DFT results

Calculations on Ag7Pt in C2/m with r2SCAN yield a ⟨d⟩ from the Pt site to its 12 NNs of 2.862 Å.
With r2SCAN, we obtain for Pt2Ni2Ge3Si in Pm a ⟨d⟩ from the Pt site to its 12 NNs of 2.823 Å.
Calculations on Mn2Fe2PtNi3 in C2/m, #12 with PBEsol yield a ⟨d⟩ from the Pt site to its 12 NNs of 2.543 Å.